Computed values

crystal; space group; system; functional; remark; result
C34H20F4O2; P-1, No. 2; under an applied pressure of 4.5 GPa; HSE06+D3(BJ); doubtful; hole mass (harmonic mean over directions) 1.392 m_e
Rh5TlAl4; P4/mmm, No. 123; -; DFT-PBEsol; without LO-TO splitting; highest zone-center phonon frequency 402 cm⁻¹
Y2HfCu6; P6/mmm, No. 191; -; MN15-L; -; theoretical band gap 0.0 eV
Pb4Cu4TeSSe4; P-1, No. 2; ε_biax = +2.4% in the (100) plane; B3LYP; -; theoretical smallest direct gap 1.325 eV